Simulation summary

Ti2CuAg3 (P-6m2) (-1.5% biaxial strain in the (11-20) plane) was studied in HSE03, where its V/N equals 15.9 Å³/atom.

Within PBEsol, GaNiO3 (P6_3/mmc, #194) is found to have a magnetic moment per atom of 0.20 μB per atom.

Within PBEsol, AlCoMn2 (F-43m, #216) ((110) biaxial strain, ε = +3%) (remark: doubtful) is found to have a largest local magnetic moment (spin contribution) of 2.555 μB, an energy relative to the unstrained structure of 23.65 meV/atom and an average in-plane stress (σ_xx + σ_yy)/2 (tensile > 0) of 10.47 GPa.

Within GAM, Mg2STe (P3m1, #156) (remark: without LO-TO splitting) is found to have a highest phonon wavenumber at q = 0 (without LO–TO splitting) of 356 cm⁻¹.